First-principles data

amorphous InGaZnO4 of low density (5.24 g/cm³), O atom (bonded to 2 Ga and 1 Zn; 3.05 Å from the defect) at an O vacancy holding one H (charge +1; as H on metal; the missing O was bonded to 2 In and 2 Zn; nearest metals Zn at 1.7 Å, In at 2.3 Å, Zn at 2.4 Å, In at 2.8 Å and Zn at 4.3 Å) by LAK on r2SCAN geometries (remark: such values missed their lab check; a learned potential made the glass; includes a lasting rearrangement of the glass) => nuclear quadrupole coupling constant C_Q of ¹⁷O 3.45 MHz